1. Si on Al's site near the interface of amorphous Al2O3 on amorphous SiO2, 1.7 Å into the amorphous Al2O3 from interface 2, at a site bonded to 4 O: HISS (remark: one site in one model; a metastable level in HSE06; the glass itself may hold the carrier; includes a wider rearrangement of the stack; not converged with the cell's size; the same calculation in HSE06 missed its lab check) (+1/0) charge transition level above the VBM of amorphous Al2O3 6.05 eV